Simulation summary

intermetallic MoWRh₆Al₄ (I4/mmm, tetragonal) | DFT-PBEsol | formation energy -0.76 eV atom⁻¹
HfZrNbN2 (R3m) | SG4 (remark: doubtful: it includes the strain energy of another functional's geometry) | formation energy -1.44 eV atom⁻¹